Task: estimate the DFT-r2SCAN result for substitutional Re on the La site (Re_{La}) in A-lanthanum(III) oxide (remark: the spin is unsure).
Answer: unpaired electron number in the q = -4 state 2, Re site-projected magnetic moment inside the PAW augmentation sphere, defect charge +3 0.79 μB, Re site-projected magnetic moment inside the PAW augmentation sphere, defect charge +2 1.51 μB, Re site-projected magnetic moment inside the PAW augmentation sphere, defect charge 0 1.59 μB, Re site-projected magnetic moment inside the PAW augmentation sphere, defect charge -1 2.42 μB and Re site-projected magnetic moment inside the PAW augmentation sphere, defect charge -2 1.67 μB